Simulation summary

Within HISS, V_O near the a-SiO2/a-InGaZnO4 interface, model 2 (3.2 Å into the a-InGaZnO4 from interface 1) (remark: one site in one model; the glass itself may hold the carrier; the defect moves or rebonds away from this site; a lower state of another sort isn't counted; an unsure charge correction; a lower structure may be missing; the same calculation in HSE06 missed its lab check) is found to have a (+2/0) charge transition level above the a-InGaZnO4 VBM of 3.34 eV.
Within HSE06 hybrid DFT, C on O's site with added H near the interface of amorphous Al2O3 on amorphous InGaZnO4 (0.1 Å into the amorphous InGaZnO4 from interface 2) (remark: one site in one model; one charge is only metastable; the defect moves or rebonds away from this site; an unsure charge correction; its depth differs with its charge; this method missed its lab check) is found to have a (+3/+2) charge transition level above the a-InGaZnO4 VBM of 4.03 eV.
Within HISS, Si on Hf's site near the interface of amorphous HfO2 on amorphous InGaZnO4 (2.6 Å into the amorphous HfO2 from interface 1) (remark: one site in one model; a metastable level in HSE06; the same calculation in HSE06 missed its lab check) is found to have a (+1/0) charge transition level above the a-InGaZnO4 VBM of 1.60 eV.